Formula; Case; Theory; d_av(Ga–O_ligand) [Å]; Mean Ga–O(H2O) bond length [Å]; Number of solute–outer water hydrogen bonds with the solute as donor; Number of H-bonds accepted from outer-shell waters
Ga(NO3)(H2O)5²⁺ (aq); "octahedral, singlet, ligand bound by 1 O; ligand, in any protonation state: nitrate"; B3LYP-D4/C-PCM with 12 explicit outer waters; 2.064; 1.989; 9; 1